Calculated properties

MgCaRh<sub>2</sub>Ge<sub>2</sub> (#99)
functional: LDA
atomic volume: 18.0 Å3/atom

MoTi3CN (Amm2)
functional: PET-MAD-S 1.6 (machine-learned potential)
atomic volume: 12.5 Å3/atom